Calculated properties

At the PBEsol ΔSCF on r2SCAN+rVV10 geometries level, an N atom (bonded to N and C; accepting an H bond from O) of intact adsorbed benzotriazole on (-111)-oriented monoclinic HfO2 after surface hydroxylation (2.3 × 10¹⁴ terminal and 2.3 × 10¹⁴ bridging OH groups/cm²) (adsorption density 0.76 nm⁻²) (remark: its lab check passed, but had no case like this) shows a core-level N 1s binding energy (from the vacuum level of the adsorbate-free surface, calibrated to one measured line) of 404.95 eV.

According to r2SCAN ΔSCF on r2SCAN+rVV10 geometries, an N atom (bonded to 2 C and Si, and to Ru of the surface) of intact adsorbed trimethyl(pyrrolidino)silane on bare Ru(0001) (coverage 0.99 per nm²) (remark: its lab check passed, but had no case like this) has a core-level N 1s binding energy (from the Fermi level, calibrated to one measured line) of 399.06 eV.

According to r2SCAN ΔSCF on r2SCAN+rVV10 geometries, an N atom (in AlCl2H5HfN3; bonded to 2 H, Al and Hf) of the adsorbed product of the step Hf-N-H* + AlCl3 → Hf-N-AlCl2* + HCl (earlier: HfCl4 binds at N-H and loses Cl as HCl, then NH3 replaces the grafted group's Cl with NH2, releasing HCl (three times)) on (0001) surface of β-Si3N4 with NH2 and NH coverages of 6.0 and 6.0 nm⁻² (adsorption density 0.67 nm⁻²) (remark: its lab check passed, but had no case like this; the product may have lower forms) has a core-level N 1s binding energy (from the vacuum level of the adsorbate-free surface, calibrated to one measured line) of 402.11 eV, a core-level N 1s binding-energy shift (relative to the substrate's own line) of 1.69 eV, an initial-state part of the N 1s shift (relative to the substrate's own line) of 0.69 eV and a final-state (screening) part of the N 1s shift (relative to the substrate's own line) of 1.00 eV.

According to r2SCAN ΔSCF on r2SCAN+rVV10 geometries, an N atom (bonded to 3 C, and to Si of the surface) of intact adsorbed NEt3 on dehydrated amorphous SiO2 with strained, exposed Si sites and 1.4 free OH/nm² (adsorption density 0.69 nm⁻²) (remark: its lab check passed, but had no case like this; one small patch, and a learned potential made the glass; the surface is metastable, as it has a lower form) has a core-level N 1s binding energy (from the vacuum level of the adsorbate-free surface, calibrated to one measured line) of 406.62 eV.

According to PBEsol ΔSCF on r2SCAN+rVV10 geometries, a surface N atom (bonded to 5 Ti, and to Hf of the adsorbate; 0.2 Å above the adsorbate-free surface's top heavy atom) beside intact adsorbed HfI4 on TiN(100) (clean surface) (adsorption density 0.86 nm⁻²) (remark: its lab check passed, but had no case like this) has a core-level N 1s binding energy (from the Fermi level, calibrated to one measured line) of 397.83 eV and a core-level N 1s binding-energy shift (relative to the substrate's own line) of 0.39 eV.

At the PBEsol ΔSCF on r2SCAN+rVV10 geometries level, an N atom (bonded to H and 2 Si, and to W of the surface) of intact adsorbed SiMe3(NHSiMe3) on clean W(110) (adsorption density 0.88 nm⁻²) (remark: its lab check passed, but had no case like this; at best metastable, as a reacted form is lower) shows a core-level N 1s binding energy (from the Fermi level, calibrated to one measured line) of 398.55 eV.

At the HSE06 ΔSCF on r2SCAN+rVV10 geometries level, a surface N atom (bonded to 3 H and Al; donating 3 H bonds to N; level with the surface's top heavy atom; one of 3 alike) of AlN(0001), with NH2 on three in four of the top Al atoms and NH3 on the rest (remark: its lab check passed, but had no case like this; the slab has an unscreened polarization field) shows a core-level N 1s binding energy (from the vacuum level, calibrated to one measured line) of 403.43 eV.

According to PBEsol ΔSCF on r2SCAN+rVV10 geometries, an N atom (in C11H24N3Zr; bonded to 2 C and Zr) of reacted ZrCp(NMe2)3 (turned into C11H24N3Zr (with H from the slab, on Ga and O)) on amorphous InGaZnO4 with 6.9 OH groups/nm² (adsorption density 0.86 nm⁻²) (remark: its lab check passed, but had no case like this; one small patch, and a learned potential made the glass; the surface is metastable, as it has a lower form; other products may be lower) has a core-level N 1s binding energy (from the vacuum level of the adsorbate-free surface, calibrated to one measured line) of 403.52 eV.